Simulation summary

the reaction Ir(CH2CHCH2)(CO)3* → Ir(CO)3* + CH2CHCH2* on Ir(111) precovered with 5.6 CO per nm², 1.61 nm² cell | rev-vdW-DF2 (remark: the barrier may be far too high, as the path may not begin at the reactant's lowest pose) | d(Ir–C) at the transition state for the bond being cleaved 2.59 Å | absolute value of the transition-state imaginary frequency, frozen slab 181 cm-1 | net QTAIM charge on the adsorbate in the transition state -0.31 e | ZPE(TS) − ZPE(reactant state) -0.05 eV